Calculated properties

1. zirconium orthogermanate [Cmmm]: HSE06 longest center-to-vertex distance in the O coordination polyhedron 2.116 Å
2. MgZnO2 [Cmmm]: r²SCAN longest center-to-vertex distance in the O coordination polyhedron 2.010 Å
3. GaO [Immm], +3% biaxial strain in the (001) plane: GGA-PBEsol longest center-to-vertex distance in the O coordination polyhedron 2.143 Å, out-of-plane strain normal to (001) -1.674 %
4. CsKWO2F4 [Cm], +1.5% biaxial strain in the (001) plane: r²SCAN longest center-to-vertex distance in the O coordination polyhedron 1.802 Å, out-of-plane strain normal to (001) -0.609 %
5. Y2InCu3O6 [C2/m], at 12 GPa: r²SCAN longest center-to-vertex distance in the O coordination polyhedron 1.781 Å, volumetric strain -7.847 %
6. Ca3GeO [Imma]: HSE06 longest center-to-vertex distance in the O coordination polyhedron 2.369 Å
7. Cd2SnO4 [Pbam]: r²SCAN longest center-to-vertex distance in the O coordination polyhedron 2.446 Å
8. Bi4O7 [P-1]: r²SCAN longest center-to-vertex distance in the O coordination polyhedron 2.660 Å